r²SCAN run on amorphous InZnO_x (In/Zn = 1/2), Zn atom (bonded to 4 O and 1 H; to 4 O without the defect; 2.00 Å from the defect) at interstitial H (charge -1; as H on metal; nearest metals In at 1.9 Å, Zn at 2.0 Å, In at 2.2 Å, In at 3.2 Å and In at 3.2 Å) (remark: not checked against measurements; a learned potential made the glass; usually not the lowest form at this charge; without the cell's charged background, about 0.2 eV higher per unit of positive charge; with the core hole its sign may differ) finished: ΔE_B(Zn 1s, initial state) with respect to the pristine-film Zn average = 0.13 eV, Zn 1s binding energy shift in the initial-state approximation, relative to the same atom without the defect = 0.02 eV